First-principles data

Formula  System  Functional  Remark  E_def(surface) [eV]  Distortion energy of the adsorbate, E_dist,ads [eV]  Interaction energy of adsorbate and substrate frozen in their adsorbed geometries [eV]  Ec^nl contribution to E_ads [eV]
NMe2Pr adsorbed on hydroxylated α-Al2O3(0001), with 15.3 bridging OH per nm²  molecularly adsorbed at 0.73 per nm²  r2SCAN+rVV10  -  0.05  0.03  -0.90  -0.41
SiMeCl3 adsorbed on bare cubic TaN(100), distorted  coverage 0.65 per nm², intact  r2SCAN+rVV10  the thin slab distorts; the surface is metastable, as it has a lower form; at best metastable, as a reacted form is lower in r2SCAN+rVV10  0.57  3.07  -6.43  -0.61